[WC] chalcopyrite BeSiAs₂, (110) facet, 15.1 Å thick film (remark: doubtful: it includes the strain energy of another functional's geometry): surface energy σ = 1.00 J/m2
[MACE-MPA-0 (machine-learned potential)] CdZnAl4O8 (Cm), neutral Al vacancy (site 2 of 4), 28-atom cell, from the pure elements: ΔE_f = 10.24 eV
[DFT-PBEsol] orthorhombic CaYPS (Pmmm), neutral Ca monovacancy (V_Ca), biaxial ε_∥ = -1.6%, (100) plane in the ordered lattice's basis, cell size 32 atoms: density of states within about 0.4 eV of the Fermi energy = 0.227 states/eV per atom
[PET-OMat-S (machine-learned potential)] orthorhombic titanium vanadium oxide (TiVO₄) (Cmmm), (010) facet, 9.7 Å thick film: surface energy σ = 0.58 J/m2